[r2SCAN+rVV10] Hg2Ra9Se9 (I4/mmm): shear modulus of elasticity = 16 GPa, Young's modulus = 42 GPa
[r²SCAN] Al17Zn6AgO32 (P-4m2): shear modulus of elasticity = 99 GPa, Young's modulus = 255 GPa
[r2SCAN+rVV10] RhLi2Sb (F-43m): shear modulus of elasticity = 37 GPa, Young's modulus = 99 GPa
[r²SCAN] InNaGe2N4 (Pc): shear modulus of elasticity = 73 GPa, Young's modulus = 187 GPa
[r²SCAN] Sn2AgPt5 (P4/mmm): shear modulus of elasticity = 45 GPa, Young's modulus = 125 GPa
[r²SCAN] Ir2Co13 (P-1): shear modulus of elasticity = 107 GPa, Young's modulus = 274 GPa
[r2SCAN+rVV10] Pd2CdTe6 (C2/m): shear modulus of elasticity = 22 GPa, Young's modulus = 58 GPa
[r2SCAN+rVV10] VCuK2Se4 (Fddd): shear modulus of elasticity = 9 GPa, Young's modulus = 23 GPa
[r²SCAN] Zn3Tc11W9Si37 (P4mm): shear modulus of elasticity = 176 GPa, Young's modulus = 419 GPa
[r²SCAN] Ba3CoC3N3 (P63/m): shear modulus of elasticity = 25 GPa, Young's modulus = 66 GPa
[r2SCAN+U] Nd14O20Se (P-3): shear modulus of elasticity = 45 GPa, Young's modulus = 121 GPa
[r2SCAN+U] Cs3Mo3PO24S5 (P1): shear modulus of elasticity = 19 GPa, Young's modulus = 47 GPa
[r2SCAN+rVV10] AlTe (P63/mmc): shear modulus of elasticity = 16 GPa, Young's modulus = 39 GPa
[r²SCAN] CuPt2Co (R-3m): shear modulus of elasticity = 87 GPa, Young's modulus = 231 GPa
[r²SCAN] AuTa2B (Cmcm): shear modulus of elasticity = 96 GPa, Young's modulus = 256 GPa
[r²SCAN] PtRu3 (R-3m): shear modulus of elasticity = 152 GPa, Young's modulus = 392 GPa
[r²SCAN] Zr2KO2N (P63/mmc), no spin: shear modulus of elasticity = 81.2 GPa, Young's modulus = 202 GPa
[r2SCAN+rVV10] chalcopyrite CuGaS2 (I-42d): shear modulus of elasticity = 39 GPa, Young's modulus = 102 GPa
[r²SCAN] K4CuCl5 (P2/c): shear modulus of elasticity = 7 GPa, Young's modulus = 18 GPa
[r²SCAN] Ni2WTa3N (Fd-3m): shear modulus of elasticity = 139 GPa, Young's modulus = 358 GPa
[r²SCAN] CuAsSe (Pbcn): shear modulus of elasticity = 29 GPa, Young's modulus = 75 GPa
[r²SCAN] fluorite CdF2 (Fm-3m): shear modulus of elasticity = 35 GPa, Young's modulus = 94 GPa [experiment: shear modulus 33 GPa]
[r²SCAN] Zr3SnC (Pm-3m): shear modulus of elasticity = 23 GPa, Young's modulus = 64 GPa
[r²SCAN] AlSi2S (P-3m1): shear modulus of elasticity = 25 GPa, Young's modulus = 61 GPa
[r2SCAN+rVV10] PtMgTe (F-43m): shear modulus of elasticity = 30 GPa, Young's modulus = 82 GPa
[PBEsol] ScY2Si2 (P4/mbm): shear modulus of elasticity = 64 GPa, Young's modulus = 154 GPa
[r²SCAN] ZrMgCu2O4 (P2/m): shear modulus of elasticity = 47 GPa, Young's modulus = 126 GPa
[r²SCAN] Zn9Ge8Ta2O30 (R-3): shear modulus of elasticity = 60 GPa, Young's modulus = 162 GPa
[PBEsol] FeCr7Ti2As6S2 (P-1): shear modulus of elasticity = 92 GPa, Young's modulus = 227 GPa
[r2SCAN+rVV10] Hf2ScS6 (P-3m1): shear modulus of elasticity = 21 GPa, Young's modulus = 53 GPa
[r²SCAN] Pd3NiSc4 (Im-3m): shear modulus of elasticity = 43 GPa, Young's modulus = 115 GPa
[r²SCAN] SnAl2MgN4 (P-421c): shear modulus of elasticity = 92 GPa, Young's modulus = 233 GPa